First-principles data

Q: What does DFT-PBEsol give for Cu<sub>4</sub>Mg<sub>2</sub>SiGeS<sub>6</sub>Se<sub>2</sub> (Cm, no. 8) (at a pressure of 15 GPa)?
A: The direction-averaged hole mass m<sub>h</sub> (harmonic mean) is 0.530 m₀.

Q: What does r²SCAN+D3(BJ) give for ZrSPo (Pnma, no. 62) (uniaxial [100] strain of +1%)?
A: The unit cell dimension a is 6.693 Å, the lattice constant b is 3.852 Å, the unit-cell parameter c is 13.28 Å, the crystal density is 6.445 g/cm^3, the mean nearest-neighbour distance is 2.698 Å and the shortest center-to-vertex distance in the Zr coordination polyhedron is 2.539 Å.

Task: estimate the PBEsol+DMFT result for W<sub>3</sub>Ti<sub>5</sub>C<sub>2</sub>N<sub>2</sub> (C2, no. 5).
Answer: long-time d-shell moment in the paramagnet (maximum over sites) 0.128 μ_B, maximum instantaneous local moment of a d shell 1.565 μ_B and m*/m<sub>band</sub> 1.140

Q: What does DFT-HSE06 give for RbNaZnS2 (C2/c)?
A: The unit cell dimension a is 8.181 Å, the lattice constant b is 11.74 Å, the unit-cell parameter c is 6.470 Å, the crystal density is 3.064 g/cm^3, the mean nearest-neighbour distance is 2.636 Å and the conventional unit cell angle β is 123.9 °.